Calculated properties

At the GGA-PBEsol level, Mg₃O₄Zn in R3̄m, no. 166 shows a compression modulus of 167 GPa.

According to GGA-PBE, CdSnN2 in P-4m2 (on the lattice of ZnSnN2) has a compression modulus of 219 GPa.